compound  space group  theory  electrical resistivity of a square nanowire 8 nm wide at 300 K [micro-ohm cm]
Mg4PdCu  I422  DFT (PBEsol)  18.4